1. BaBAsO5 (P3121): a calculation of effective masses (r2SCAN on HSE06's structure, without spin-orbit coupling) mean hole effective mass m_h* 2.01 m_e, smallest principal effective mass of holes 0.70 m_e, largest principal effective mass of holes 37.52 m_e, DOS effective mass m_d* for holes 4.61 m_e, VB1–VB2 splitting at the VBM 0.58 eV, minimum splitting between the top two valence bands near the VBM 0.51 eV
2. orthorhombic SiPSe (Pnna): r2SCAN+rVV10 average volume per atom 23 Å^3/atom
3. monoclinic La4LuON4(20-1) (C2/m): r2SCAN+rVV10 vacuum work function 2.6 eV
4. cubic Ho3Sb5O12 (I-43m): HSE06 (remark: 4f levels left out) theoretical energy band gap 4.2 eV
5. Bi2Cd3I12 (P-31m): r2SCAN compression modulus 10 GPa
6. MnTi3O7 (P-1): r2SCAN maximum local moment m_max 3.89 Bohr magnetons, net magnetization 0.00 T, energy advantage of parallel spin alignment over the best alternative arrangement -11 meV per magnetic atom
7. orthorhombic KBaHfWO5N(001) (Imm2): r2SCAN surface energy σ 0.8 J/m²
8. monoclinic Ta3VO(110) (Cm): r2SCAN surface energy σ 2.1 J/m²
9. orthorhombic bismuth pyrotitanate (Bi2Ti2O7) (P212121): r2SCAN compression modulus 117 GPa
10. triclinic Rb13K4CuC18O18N18 (P1): r2SCAN depth of the hole polaron level 3.38 eV, hole self-trapping energy 1.95 eV
11. triclinic Nb6SiS14 (P1): r2SCAN+rVV10 magnetic moment 0.0 μB/atom
12. orthorhombic Ta3Be2Si (Cmcm), species: O2: r2SCAN energy released on O2 uptake 11.26 eV per molecule, first-step gravimetric O2 capacity 2.7 %
13. orthorhombic Ba7Ag8C32 (Pmmm): r2SCAN+rVV10 E_f -0.1 eV/atom
14. Ir2TiGe (Fm-3m): r2SCAN magnetic moment 0.5 μB/atom
15. triclinic Ba19Se21 (P-1), slab: large: RPBE hydrogen adsorption energy calculated with the RPBE functional -0.23 eV
16. monoclinic Hf2N2IBr (P21/m): HSE06 theoretical energy band gap 3.1 eV
17. NaCl-type thulium monophosphide(100): r2SCAN surface energy σ 0.9 J/m²
18. tetragonal MgNiGa5 (P4/mmm): r2SCAN average volume per atom 16 Å^3/atom
19. tetragonal KAg2SbS4 (I-42m): r2SCAN optical dielectric constant calculated with r2SCAN 6.07
20. BaLaAlTiO6 (R3): r2SCAN E_f -3.5 eV/atom
21. triclinic CuMg30GaTi8N32 (P1): r2SCANh magnetic moment 0.0 μB/atom
22. orthorhombic BiRuS (Pbca): HSE06 theoretical energy band gap 1.1 eV
23. tetragonal LuUO4 (I41/amd): HSE06 average volume per atom 12 Å^3/atom
24. orthorhombic GdAl (Pbcm): r2SCAN crystallographic density D_x 6.33 g/cm^3, signed distance to the hull of all other phases (positive above) 26 meV/atom, cohesive energy 4.25 eV/atom, density of states at the Fermi energy 0.58 per eV per atom; vs observed: density = 6.374 g/cm³ (rhombic, X-ray density)